According to r2SCAN meta-GGA, an O atom (bonded to 1 In and 2 Ga at 1.84 to 2.09 Å) in underdense amorphous InGaZnO4 of density 5.53 g/cm³ (no defects, quench #6) (remark: such values missed their lab check; a learned potential made the glass) has a quadrupole coupling C_Q of ¹⁷O of 5.63 MHz and a field-gradient asymmetry η of 0.59.